| Formula | System | Functional | Remark | Fermi level, counted upwards from the conduction band minimum, at which the ion takes two electrons and parts into a neutral O vacancy and a distant ion (charge +1) [eV] |
|---|---|---|---|---|
| Cl on O's site in amorphous InGaZnO4 of low density (4.75 g/cm³) | at an O site originally bonded to Ga at 1.82 Å, In at 2.06 Å, In at 2.11 Å | HSE | a learned potential made the glass; not checked against measurements; one site in one model; a lower form of another sort isn't counted | -0.40 |